Simulation summary

Compound & System & Functional & Remark & Result \\
\hline
amorphous In-Ga-Zn oxide (In:Ga:Zn = 3:2:1) & Ga atom (neighbours O at 1.81, 1.82, 1.85 and 1.88 Å; nearest metal Ga at 2.93 Å), defect-free, quenched sample 4 & r2SCAN ΔSCF & not checked against measurements; a learned potential made the glass & Ga 2p core-level binding energy shift relative to the Ga average in the defect-free film -0.04 eV \\
amorphous indium-gallium oxide (1:2 In:Ga) & Ga atom (with a share of the trapped electrons; neighbours O at 1.85, 1.92 and 1.92 Å; nearest metal In at 2.57 Å; 5.11 Å from the defect) at an O vacancy holding one H (charge -1; as H on metal; the missing O was bonded to 1 In and 3 Ga; nearest metals Ga at 1.4 Å, Ga at 2.0 Å, Ga at 2.3 Å, In at 3.1 Å and Ga at 3.3 Å) & LAK ΔSCF on r2SCAN geometries & not checked against measurements; a learned potential made the glass; metals trap two of the electrons, and in HSE06 such forms are almost never as stable as charge +1; without the cell's charged background, about 0.2 eV higher per unit of positive charge & Ga 2p core-level binding energy shift relative to the Ga average in the defect-free film -0.69 eV \\
amorphous gallium-zinc oxide (5:1 Ga:Zn) & Ga atom (with a share of the trapped electrons; neighbours O at 1.85, 1.89 and 2.01 Å; nearest metal Ga at 2.41 Å; 2.44 Å from the defect) at interstitial H (charge -1; as a hydroxyl; nearest metals Ga at 2.4 Å, Ga at 2.5 Å, Ga at 2.6 Å, Ga at 3.1 Å and Ga at 3.2 Å) & LAK ΔSCF on r2SCAN geometries & not checked against measurements; a learned potential made the glass; metals trap two of the electrons; includes a lasting rearrangement of the glass; without the cell's charged background, about 0.2 eV higher per unit of positive charge & Ga 2p core-level binding energy shift relative to the Ga average in the defect-free film -0.31 eV \\
a-In–Ga–Zn–O with cation ratio In:Ga:Zn = 1:3:2 & Ga atom (neighbours O at 1.86, 1.87 and 1.89 Å; H at 1.60 Å; nearest metal Zn at 2.92 Å; 1.6 Å from the defect) at an O vacancy holding one H (charge -1; as H on metal; the missing O was bonded to 2 Ga and 2 Zn; nearest metals Ga at 1.8 Å, Zn at 2.2 Å, Ga at 2.4 Å, Zn at 3.3 Å and Ga at 3.6 Å) & r2SCAN ΔSCF & not checked against measurements; a learned potential made the glass; metals trap two of the electrons, and in HSE06 such forms are almost never as stable as charge +1; without the cell's charged background, about 0.2 eV higher per unit of positive charge & Ga 2p core-level binding energy shift relative to the Ga average in the defect-free film 0.16 eV \\
amorphous indium-gallium oxide (1:5 In:Ga) & Ga atom (neighbours O at 1.86, 1.89, 1.92 and 2.04 Å; H at 1.82 Å; nearest metal Ga at 3.05 Å; 1.82 Å from the defect) at an O vacancy holding one H (charge -1; as H on metal; the missing O was bonded to 3 Ga; nearest metals Ga at 1.9 Å, Ga at 2.1 Å, Ga at 2.2 Å, Ga at 3.2 Å and Ga at 3.3 Å) & HSE06 ΔSCF on r2SCAN geometries & not checked against measurements; a learned potential made the glass; metals trap two of the electrons, and in HSE06 such forms are almost never as stable as charge +1; without the cell's charged background, about 0.2 eV higher per unit of positive charge & Ga 2p core-level binding energy shift relative to the Ga average in the defect-free film -0.37 eV \\
amorphous gallium-zinc oxide (2:1 Ga:Zn) & Ga atom (with a share of the trapped electrons; neighbours O at 1.88 and 1.90 Å; H at 1.79 Å; nearest metal Zn at 2.32 Å; 1.4 Å from the defect) at an O vacancy holding one H (charge -1; as H on metal; the missing O was bonded to 2 Ga and 1 Zn; nearest metals Ga at 1.4 Å, Zn at 1.8 Å, Ga at 2.2 Å, Ga at 3.1 Å and Ga at 3.2 Å) & r2SCAN ΔSCF & not checked against measurements; a learned potential made the glass; metals trap two of the electrons; without the cell's charged background, about 0.2 eV higher per unit of positive charge & Ga 2p core-level binding energy shift relative to the Ga average in the defect-free film -0.20 eV \\
amorphous In-Ga oxide (In:Ga = 2:1) & Ga atom (with a share of the trapped electrons; neighbours O at 1.88, 1.94 and 1.95 Å; nearest metal In at 2.73 Å; 1.62 Å from the defect) at an O vacancy holding one H (charge -1; as H on metal; the missing O was bonded to 2 In and 1 Ga; nearest metals Ga at 1.6 Å, In at 1.9 Å, In at 2.4 Å, In at 3.1 Å and Ga at 3.1 Å) & HSE06 ΔSCF on r2SCAN geometries & not checked against measurements; a learned potential made the glass; metals trap two of the electrons, and in HSE06 such forms are almost never as stable as charge +1; without the cell's charged background, about 0.2 eV higher per unit of positive charge & Ga 2p core-level binding energy shift relative to the Ga average in the defect-free film -0.53 eV \\
pseudomorphic Al0.25Ga0.75N/GaN(0001) & Ga atom (bonded to 3 N at 1.94 Å; 2.0 Å from the defect's centre; 1.0 Å into the Al0.25Ga0.75N from the interface at the N face (000-1) of GaN) at an N vacancy (charge +1; 1.6 Å into the Al0.25Ga0.75N from the interface at the N face (000-1) of GaN) in a stack & HSE06 ΔSCF & atoms' shifts narrowly missed their lab check; one small model of the interface; the alloy is an ordered stand-in; includes this model's interface dipole & ΔBE(Ga 2p) vs. the interior average of defect-free GaN 0.59 eV \\